Computed values

We ran r2SCAN on a (001)-oriented surface of ZrNi2Rh (space group Cmcm, no. 63) and found that its specific surface energy is 2.16 J m-2.

When a (221)-oriented surface of Nb2Ir2GeSi (space group P21/c, no. 14) is calculated with r2SCAN, the work function is 4.68 eV.

We ran an optimally tuned hybrid (PBE-based, with a spin-orbit correction) on Li3CuO3 (space group P42/mnm, no. 136) and found that its offset of the lowest direct gap above the band gap, calculated with the optimally tuned hybrid is 0.15 eV.

When Pb2CoWO6 (space group C2/m, no. 12) is calculated with HSE06, the calculated Eg (direct) is 3.17 eV.